Au3RbSi (R3m), +1.5% biaxial strain in the (11-20) plane by r²SCAN -> minimum optical phonon frequency ω_min at the Γ point (imaginary modes negative) 47.08 cm-1